Relaxed structures from a DFT study of C on N's site in a stack of amorphous Al2O3 between TiN(001) electrodes with 5.2 more O per nm²

They can include metastable forms and reference structures, such as a clean host or a free molecule. Learned potentials proposed many of the starting structures, and made any amorphous part.

A periodic cell (Al68CN64O114Ti65), relaxed in r2SCAN:
312
Lattice="10.79 0 0 0 10.79 0 0.1492 -0.0123 27.499" pbc="T T T"
Ti 8.818 4.154 0.007
N 0.968 0.539 0.129
N 5.146 1.316 0.143
N 9.304 2.175 0.126
N 2.664 2.977 0.14
N 6.799 3.819 0.132
N 0.166 4.607 0.104
Ti 2.307 5.023 0.069
N 4.32 5.461 0.092
N 8.477 6.348 0.111
Ti 10.617 6.846 0.083
Ti 8.059 8.482 0.061
N 7.624 10.459 0.135
N 1.831 7.155 0.234
N 5.937 7.953 0.187
N 10.115 8.839 0.179
N 3.489 9.611 0.197
N 8.871 4.232 2.131
N 9.705 0.1 2.197
Ti 0.976 0.534 2.226
N 3.07 0.914 2.202
Ti 5.142 1.341 2.197
N 7.212 1.746 2.194
Ti 9.298 2.135 2.211
N 0.581 2.574 2.179
Ti 2.684 2.968 2.226
N 4.728 3.397 2.224
Ti 6.77 3.792 2.215
Ti 0.17 4.603 2.197
N 2.244 5.055 2.183
Ti 4.329 5.464 2.238
N 6.383 5.893 2.159
Ti 8.445 6.319 2.195
N 10.54 6.732 2.187
N 3.898 7.549 2.223
Ti 5.924 7.972 2.218
N 8.039 8.399 2.174
N 1.409 9.235 2.219
Ti 3.486 9.639 2.236
N 5.553 10.05 2.203
Ti 7.622 10.486 2.232
Ti 1.862 7.157 2.255
Ti 10.128 8.861 2.257
Ti 9.703 0.095 4.331
N 0.99 0.503 4.329
Ti 3.073 0.911 4.346
N 5.144 1.328 4.326
Ti 7.215 1.746 4.34
N 9.291 2.16 4.321
Ti 0.581 2.577 4.344
N 2.653 2.988 4.331
N 6.799 3.819 4.328
Ti 8.876 4.24 4.311
N 0.162 4.652 4.318
Ti 2.235 5.064 4.313
N 4.312 5.475 4.346
Ti 6.387 5.885 4.317
N 8.461 6.312 4.315
Ti 10.533 6.727 4.297
N 1.82 7.142 4.348
N 5.97 7.969 4.332
Ti 8.046 8.387 4.3
N 10.119 8.808 4.349
Ti 1.402 9.217 4.335
N 3.48 9.628 4.338
Ti 5.557 10.047 4.34
N 7.632 10.464 4.336
Ti 4.731 3.398 4.361
Ti 3.891 7.556 4.365
Ti 0.984 0.482 6.446
Ti 9.311 2.141 6.441
Ti 2.638 2.989 6.431
Ti 6.812 3.826 6.447
Ti 0.155 4.676 6.423
Ti 8.486 6.346 6.424
N 10.524 6.732 6.446
Ti 5.999 7.978 6.431
Ti 3.475 9.619 6.43
Ti 7.652 10.442 6.436
N 9.709 0.082 6.46
N 3.06 0.906 6.476
Ti 5.144 1.305 6.454
N 7.229 1.738 6.471
N 0.579 2.582 6.484
N 4.725 3.405 6.49
N 8.882 4.241 6.476
N 2.227 5.067 6.481
Ti 4.299 5.49 6.469
N 6.394 5.896 6.471
Ti 1.773 7.142 6.458
N 3.895 7.556 6.497
N 8.049 8.391 6.475
Ti 10.106 8.801 6.465
N 1.397 9.213 6.472
N 5.562 10.033 6.468
N 1.007 0.505 8.488
C 5.13 1.315 8.533
N 9.332 2.171 8.477
N 2.643 2.975 8.511
N 6.821 3.817 8.5
N 4.313 5.51 8.52
N 8.448 6.34 8.507
N 1.786 7.131 8.487
N 6.001 7.953 8.506
N 10.087 8.803 8.54
N 3.481 9.611 8.502
N 7.645 10.449 8.548
N 0.141 4.68 8.564
Ti 3.081 0.881 8.717
Ti 7.215 1.691 8.695
Ti 0.607 2.559 8.706
Ti 4.679 3.333 8.663
Ti 8.908 4.223 8.662
Ti 6.463 5.94 8.698
Ti 3.909 7.59 8.674
Ti 2.164 5.103 8.762
Ti 1.406 9.191 8.817
Ti 5.546 10.034 8.767
Ti 9.76 0.1 8.896
Ti 8.012 8.446 8.893
Ti 10.436 6.77 8.99
O 7.207 1.951 10.488
O 4.852 3.628 10.526
O 2.496 5.179 10.525
O 6.297 5.604 10.502
O 3.916 7.313 10.54
O 1.567 8.985 10.521
O 10.005 0.173 10.571
O 3.089 0.9 10.629
O 0.579 2.626 10.605
O 8.655 4.142 10.552
O 5.504 9.915 10.568
O 10.121 6.903 10.705
Al 6.768 3.781 10.85
Al 4.412 5.529 10.782
O 7.885 8.521 10.801
Al 10.004 3.457 11.508
Al 2.636 8.101 11.585
Al 1.982 1.903 11.657
Al 4.368 0.147 11.75
Al 9.238 7.961 11.852
Al 6.826 9.638 11.95
Al 7.332 1.479 12.251
O 2.674 3.387 12.262
Al 1.907 5.001 12.304
Al 10.091 0.079 12.407
O 3.584 9.385 12.369
O 8.261 10.664 12.377
O 5.977 0.335 12.529
O 9.098 2.251 12.451
O 6.39 3.111 12.522
O 0.157 4.561 12.476
O 4.473 5.254 12.526
O 10.429 9.09 12.537
O 1.972 6.797 12.554
O 1.023 0.887 12.706
Al 4.498 3.331 12.701
O 4.007 1.494 12.942
O 6.042 8.57 13.234
O 8.608 7.77 13.524
Al 4.39 8.765 13.816
Al 9.294 2.461 14.208
Al 10.413 8.342 14.171
O 10.026 0.55 14.26
O 8.948 4.25 14.319
O 1.917 4.955 14.311
Al 4.82 5.642 14.298
Al 10.775 4.65 14.361
Al 1.95 6.861 14.445
O 3.827 7.185 14.398
O 1.463 8.631 14.418
Al 0.968 1.261 14.502
O 4.416 3.867 14.506
O 6.548 6.119 14.513
O 10.702 6.551 14.45
Al 7.113 7.958 14.529
O 0.173 2.841 14.618
Al 4.034 1.059 14.671
O 2.575 2.001 14.911
O 3.84 10.071 14.926
O 7.991 1.604 15.028
Al 2.801 3.692 15.245
Al 7.816 5.148 15.277
O 7.404 9.707 15.317
Al 8.846 10.702 15.416
O 9.868 9.082 15.696
Al 2.267 9.542 15.654
O 1.328 0.184 15.908
O 5.201 1.489 15.928
Al 6.745 2.282 15.986
O 1.524 6.838 16.217
O 6.082 7.965 16.197
O 6.958 3.983 16.274
O 8.678 6.344 16.314
Al 10.536 6.46 16.283
O 10.697 4.721 16.364
O 4.366 5.547 16.501
O 2.348 3.706 17
Al 6.898 9.358 16.98
Al 5.455 6.679 17.174
O 2.788 8.821 17.205
O 8.891 0.112 17.259
Al 0.613 3.639 17.509
Al 9.798 9.247 17.482
O 10.806 1.969 17.568
Al 1.319 0.698 17.653
O 6.952 1.907 17.741
O 3.276 0.878 17.82
Al 5.083 1.435 17.823
Al 1.72 7.433 17.825
Al 3.603 4.691 17.869
O 10.518 7.472 17.855
Al 8.274 6.74 18.001
O 8.142 8.515 17.958
O 0.553 9.893 18.041
O 5.659 10.197 18.001
Al 6.86 3.846 18.147
O 6.734 5.862 18.141
O 4.856 3.343 18.173
Al 4.133 9.241 18.215
Al 9.006 1.68 18.274
O 8.718 3.534 18.371
O 2.361 5.894 18.495
O 4.715 7.585 18.507
O 0.375 3.969 19.319
O 9.181 6.16 19.47
O 1.467 0.724 19.561
Al 3.199 1.023 19.618
O 1.437 7.858 19.635
O 5.024 1.268 19.746
Al 9.449 4.406 19.693
O 4.322 5.273 19.802
Al 0.939 9.793 19.792
O 3.724 9.901 19.816
O 6.616 3.789 19.904
Al 10.443 7.425 19.891
O 9.203 1.237 20.04
Al 4.846 3.373 20.138
Al 5.274 6.888 20.107
O 9.992 9.208 20.088
O 3.06 2.774 20.186
Al 2.76 6.283 20.178
Al 5.643 10.31 20.238
O 6.203 8.521 20.38
Al 1.524 3.48 20.62
Al 8.83 10.341 21.008
O 3.751 7.466 21.097
O 7.098 0.161 21.178
O 1.857 5.144 21.206
O 8.911 3.899 21.322
O 6.545 6.201 21.278
O 1.663 9.781 21.429
Al 6.904 4.386 21.532
Al 9.64 2.122 21.645
O 10.636 6.856 21.637
Al 3.386 9.172 21.613
Al 6.969 7.856 21.812
O 0.559 2.675 21.854
O 5.339 3.462 21.925
O 4.889 10.106 21.93
O 8.484 8.703 22.04
O 9.891 0.329 22.253
Al 0.929 5.765 22.532
Al 6.031 0.409 22.677
Al 0.662 10.451 22.737
Al 9.746 7.798 22.865
O 7.285 4.63 23.281
O 4.718 1.379 23.437
O 9.034 2.45 23.395
O 1.634 0.923 23.521
Al 4.5 3.326 23.534
O 2.757 3.533 23.469
O 6.411 7.743 23.511
O 0.228 8.872 23.494
O 3.039 9.431 23.476
Al 1.244 2.714 23.615
Al 9.011 4.321 23.629
O 0.136 4.572 23.609
O 2 6.717 23.568
O 9.011 6.45 23.722
O 4.687 5.286 23.796
O 7.33 10.637 23.797
Al 3.304 0.374 23.981
Al 6.284 5.954 23.962
Al 1.828 8.367 24.215
Al 8.53 1.076 24.43
Al 3.235 5.845 24.55
Al 6.953 9.054 24.627
O 0.688 2.871 25.436
O 4.873 3.313 25.402
O 9.716 0.251 25.454
O 9.196 4.521 25.52
Al 0.332 4.757 25.498
Al 8.748 6.475 25.509
O 3.771 7.282 25.508
O 7.451 1.815 25.605
O 6.904 6.017 25.615
O 8.228 8.293 25.614
O 5.671 9.714 25.61
O 3.253 0.757 25.666
O 2.134 5.086 25.697
O 1.575 9.088 25.747
O 10.627 6.552 25.752
Ti 4.889 3.359 27.108
Ti 9.856 0.099 27.207
Ti 3.985 7.535 27.248
Ti 7.334 1.714 27.327
Ti 0.75 2.511 27.265
Ti 5.649 9.991 27.344
Ti 3.235 0.902 27.373
Ti 6.479 5.901 27.461
Ti 1.562 9.254 27.458
